DFT results

compound; space group; system; method; calculated smallest direct gap [eV]; lab value
RaAs2O6; No. 162; +1.6% axial strain in the [1-100] direction; PBEsol; 3.412; -
PtS (platinum monosulfide); No. 84; -; GLLB-SC; 0.960; PtS (P42/mmc): optical gap 0.8 eV (298 K)
Cd4SSe2Te; No. 115; -; ωB97X; 5.682; -
C10H8BrN3O2; No. 11; +1% equibiaxial strain in (001); GW (G0W0@r²SCAN); 4.986; -